Calculated properties

We ran DFT (PBEsol) on the (001) surface of TiTa2W4 (space group C2/m) (7.1 Å film) and found that its E_vac − EF is 4.14 eV.

When the NbCrTe5(010) surface (space group P21/m) (7.6 Å film) is calculated with DFT (PBEsol), the mean density of states in a window of roughly ±0.2 eV centred on EF is 0.332 states/eV per atom, the spin polarization near the Fermi level is 16.80 % and the highest spin moment of any atom is 2.904 μB.